First-principles data

Ti4MoC4 [I4/m] / r²SCAN / permittivity at 633 nm (ε1) 3.7 / permittivity at 633 nm (ε2) 17
Li2AgAsS4 [I-42m] / r²SCAN / volume 21 Å³ per atom
monoclinic Sc4RuTe [P2_1/m] / r²SCAN / states at the Fermi level 0.75 per eV per atom
rhombohedral Sc4Ir2Ag [R-3m] / r²SCAN / elastic constant (C11) 170 GPa / elastic constant (C12) 95.4 GPa / elastic constant (C13) 94.5 GPa / elastic constant (C33) 170 GPa / elastic constant (C44) 51.1 GPa / elastic constant (C14) 13.2 GPa